Within DFT-r2SCAN, an In atom (bonded to 6 O; 2.82 Å from the defect) at interstitial H (charge -1; as a hydroxyl; nearest metals In at 2.5 Å, In at 2.7 Å, Zn at 2.8 Å, In at 2.8 Å and In at 3.1 Å) in InGaZnO4 (amorphous, low density, 5.24 g/cm³) (remark: such values missed their lab check, which had only other elements; a learned potential made the glass; metals trap two of the electrons, and in HSE06 such forms are almost never as stable as charge +1; includes a lasting rearrangement of the glass) is found to have a C_Q (e²qQ/h) of ¹¹⁵In of -218 MHz and an electric field gradient asymmetry parameter of 0.89.